Calculated properties

Na<sub>4</sub>KCl<sub>5</sub> in R-3m by r2SCAN => high-frequency dielectric constant ε<sub>∞</sub> (r2SCAN) 2.39
CdTe grown at 700 °C (anion share 1) with Cu at a doping level of 10^18.7 cm⁻³ by HSE (33% exact exchange) defect energies in mass action => log10 of the hole concentration in cm⁻³ 18.12, log10 of the compensating charge density in cm⁻³ 16.37, supersaturation in energy terms -0.359 eV
CaUSi in P4/nmm by r2SCAN => largest site-resolved magnetic moment 2.12 μB, magnetic polarization J 0.00 T, Fermi-level spin polarization magnitude 0.0 %, min(E<sub>non</sub>-FM) − E<sub>FM</sub> -46 meV per magnetic atom
Li2BaSiSe4 in I-42m by r2SCAN => total magnetic moment per atom 0.0 μB per atom
Si, doped with 10^19.5 cm⁻³ B, grown at 1200 °C by r2SCAN => log10 of the hole concentration in cm⁻³ 19.50, supersaturation in energy terms -0.266 eV
ZnBeSe2 in I-42d, Li on Be's site by r2SCAN+rVV10, against HSE06's band edges => defect donor level below the conduction band edge 3.58 eV, dopant acceptor ionisation energy (E<sub>a</sub> − E<sub>v</sub>) 0.24 eV, distance of the deepest charge transition level from the closer band edge 0.24 eV
Ni<sub>2</sub>GeTe in P3m1, face: (0 0 1) by a learned potential, on slabs that it relaxed and DFT didn't => mean surface energy γ of the equilibrium morphology (slabs relaxed by ML force field, not by DFT) 0.29 J/m², surface area share of the dominant form in the equilibrium morphology (slabs relaxed by ML potential, not DFT) 74 %, flatness of the equilibrium crystal shape from slabs relaxed with a machine-learning potential rather than DFT 1, elongation of the Wulff construction from slabs optimized with a machine learning interatomic potential but not with DFT 1.54, sphericity of the equilibrium crystal shape from slabs relaxed with a machine-learning potential rather than DFT 0.84, relative area of the {001} form in the equilibrium morphology (slabs optimised with a machine-learning force field, not by DFT) 26 %
SnF<sub>4</sub> in Fdd2 by r2SCAN+rVV10 => E<sub>form</sub> -2.6 eV/atom [lab value: SnF4 (I4/mmm): formation enthalpy = -1188 kJ/mol (298.15 K)]